First-principles data

Calculations on TaW2MoN4 (space group P-3m1) (-0.8% biaxial strain in the (0001) plane) with optB88-vdW yield an average DOS within approximately ±0.2 eV of the Fermi level of 0.422 states/eV per atom.
Calculations on Ni3Fe4 (space group C2/m) with DFT (PBE) yield an average DOS within approximately ±0.2 eV of the Fermi level of 1.036 states/eV per atom, a spin polarization P close to the Fermi level of -45.24 % and a maximum local spin moment of 2.570 μ_B.
Calculations on Se (space group Pmma) (+3% isotropic strain within the (001) plane) with r²SCAN+D3(BJ) yield an average DOS within approximately ±0.2 eV of the Fermi level of 0.488 states/eV per atom, a mean Fermi velocity ⟨v_F⟩ of 9.793 10⁵ m/s and an average in-plane normal stress (+ tensile, − compressive) of 3.624 GPa.
With DFT (PBEsol), we obtain for MgSiN2 (space group P-6m2) (in the unit cell of MgGeN2) (remark: doubtful) an average DOS within approximately ±0.2 eV of the Fermi level of 0.034 states/eV per atom.
Calculations on HfSi2C2Sn (space group P3m1) with PW91+SOC yield an average DOS within approximately ±0.2 eV of the Fermi level of 0.362 states/eV per atom.
With DFT (PBE), we obtain for LuNi2 Laves phase (space group Fd-3m) an average DOS within approximately ±0.2 eV of the Fermi level of 0.681 states/eV per atom.
With DFT (PBEsol), we obtain for fluorite-type CoSi2 (space group Fm-3m) an average DOS within approximately ±0.2 eV of the Fermi level of 0.341 states/eV per atom and a mean Fermi velocity ⟨v_F⟩ of 7.549 10⁵ m/s.
With r2SCAN meta-GGA, we obtain for CsSb (space group P63/mmc) an average DOS within approximately ±0.2 eV of the Fermi level of 4.577 states/eV per atom, a mean Fermi velocity ⟨v_F⟩ of 0.866 10⁵ m/s and a relative total energy (P212121 phase taken as zero) of 1142 meV/atom.
Calculations on CoNiSi4 (space group P4/mmm) with DFT (PBE) yield an average DOS within approximately ±0.2 eV of the Fermi level of 0.199 states/eV per atom.
With DFT (PBEsol), we obtain for InCuOTe (space group Pmm2) (on the lattice of ScCuOTe) (remark: doubtful) an average DOS within approximately ±0.2 eV of the Fermi level of 0.288 states/eV per atom.
With DFT (PBEsol), we obtain for InAgO (space group Cmme) (pressurized to 6 GPa) an average DOS within approximately ±0.2 eV of the Fermi level of 0.104 states/eV per atom.
With DFT-LDA, we obtain for FeCo2NiB4 (space group Pm) an average DOS within approximately ±0.2 eV of the Fermi level of 0.336 states/eV per atom, a maximum local spin moment of 0.021 μ_B and a spin polarization P close to the Fermi level of -14.41 %.
Calculations on AcH2 (space group Fm-3m) (ε_[111] = -1.5%, uniaxial) with DFT (PBEsol) yield an average DOS within approximately ±0.2 eV of the Fermi level of 0.299 states/eV per atom, a mean Fermi velocity ⟨v_F⟩ of 5.714 10⁵ m/s, an energy relative to the unstrained structure of 1.342 meV/atom and a tension-positive uniaxial stress of -1.637 GPa.
With DFT (PBEsol), we obtain for Ge2SiC (space group P-4m2) (-2% isotropic strain within the (001) plane) an average DOS within approximately ±0.2 eV of the Fermi level of 0.091 states/eV per atom, an energy relative to the unstrained structure of 9.492 meV/atom and an average in-plane normal stress (+ tensile, − compressive) of -4.495 GPa.
With DFT (PBE), we obtain for ordered Hf0.6Zr0.4N (space group C2/m) an average DOS within approximately ±0.2 eV of the Fermi level of 0.331 states/eV per atom.
With LAK, we obtain for PbSiCSn (space group R3m) an average DOS within approximately ±0.2 eV of the Fermi level of 0.291 states/eV per atom.